DFT results

compound & space group & system & method & remark & result \\
\hline
Rb2BeSe2 & Ibam & - & r2SCAN+rVV10 & - & E_form -1.23 eV atom⁻¹ \\
calcium nitride fluoride & I41/amd, no. 141 & - & DD-r2SCANH & - & calculated VBM–CBM gap 3.69 eV \\
PdMg6Te35O78 & P1, no. 1 & - & r²SCAN & - & mass density 5.76 g/cm³; energy relative to competing phases 24 meV per atom; cohesive energy E_c 3.87 eV atom⁻¹ \\
Al3GaGe4As4O24 & Cmm2, no. 35 & - & DD-r2SCANH with spin-orbit coupling & - & calculated VBM–CBM gap 5.05 eV \\
Na6O9S2 & Fm-3m, no. 225 & - & derived from HSE06, and from the study of self-trapping (r2SCAN, with the carrier's self-interaction removed) & - & calculated band gap E_g less the depth of the STH state 2.78 eV \\
Ta5Ag & C2/m & - & r²SCAN & - & E_form 0.02 eV atom⁻¹ \\
MnBiSbSeS3 & Cmc21, no. 36 & - & r2SCAN+rVV10 & - & bulk modulus 33 GPa \\
Zr5Ni2Sb & I4/mcm & - & r²SCAN & - & rigidity modulus 36 GPa; E 98 GPa \\
WCa4O7(001) surface & P21, no. 4 & - & r²SCAN & on (001), next to Ca and O & final-state energy for H2 dissociation onto adjacent sites (r2SCAN) -0.74 eV \\
Ca2Sc2O5 & Cmcm & interstitial H & derived from HSE06, and from the study of a defect (r2SCAN, against HSE06's band edges) & - & E_form(H⁺) at the H donor level 1.93 eV \\
K3AgSn3Se8 & P4/nbm & - & r2SCAN+rVV10 & - & bulk modulus 22 GPa \\
ZnBeAsI(0001) surface & P3m1, no. 156 & - & HSE06, as a correction to r2SCAN+rVV10 & from the mean of two unlike faces & ionization potential from the HSE06 hybrid functional 4.15 eV; electron affinity χ calculated with HSE06 2.80 eV \\
SnFe2Se5 & P-1, no. 2 & non-spin-polarized & r2SCAN+rVV10 & - & calculated lowest direct bandgap 0.72 eV \\
HfK2O3 & Cmcm, no. 63 & - & r²SCAN & - & calculated lowest direct bandgap 4.21 eV \\
Cr5Si & Cmmm & - & r²SCAN & - & volume per atom 12.3 Å3/atom \\
Na15MgRh8F48 & P312 & - & r²SCAN & - & mass density 3.73 g/cm³; energy relative to competing phases 20 meV per atom; cohesive energy E_c 3.85 eV atom⁻¹; electronic DOS g(E_F) 0.21 per eV per atom \\